DFT results

Q: What does HSE06 give for phosphorus on the aluminum site in wurtzite AlN [P6_3mc] (total magnetic moment 1 μB for q = -3 and 0 μB for q = -4) (remark: one charge is never the lowest (negative U); an unsure charge correction; such energies were too low in their lab check)?
A: The vertical photoionisation energy for electron release from charge state -4 is 0.97 eV and the vertical photoluminescence energy for hole capture at charge -4 is 4.62 eV.

Task: estimate the HISS result for sulfur on the oxygen site in ordered Hf0.5Zr0.5O2 [Pc] (on the O sublattice with 2 Hf and 1 Zr neighbours, average bond length 2.11 Å, total magnetization 0 μB for q = +4 and 1 μB for q = +3, in a metastable structure at q = +4) (remark: it has rearranged away from the named sites; one charge is never the lowest (negative U); the host also self-traps holes; such values missed their lab check).
Answer: vertical photoionization energy for hole emission from charge state +4 4.40 eV

Task: estimate the r2SCAN result for zinc on the gallium site next to an interstitial hydrogen atom in monoclinic Ga2O3 (at the Ga site with 4 O neighbors (average distance 1.84 Å), spin moment 1 μB in the +1 charge state and 0 μB in the 0 charge state) (remark: the host also self-traps holes; such energies were too low in their lab check).
Answer: vertical photoionization energy for hole emission from charge state +1 0.91 eV

Q: What does HISS give for an interstitial hydrogen atom in C-type Y2O3 (total magnetic moment 0 μB for q = +1 and 1 μB for q = 0) (remark: one charge is never the lowest (negative U); such values missed their lab check)?
A: The vertical photoionisation energy for electron release from charge state 0 is 2.08 eV.